Computed values

* Zr4RhAs (space group I422): r²SCAN+rVV10 formation energy ΔEcp relative to the most competing phases 47 meV atom⁻¹, DOS at EF 0.72 per eV per atom
* MoNa₂O₃S (space group P2₁/m): r²SCAN+rVV10 ρ_calc 3.10 g/cm³, formation energy ΔEcp relative to the most competing phases 54 meV atom⁻¹, cohesion energy 4.74 eV/atom
* GaLuO₅Si (space group Pbam): r²SCAN formation enthalpy -3.0 eV/atom
* Ca₂O₅W (space group P2₁/c): r²SCAN r2SCAN-calculated ε_inf 4.15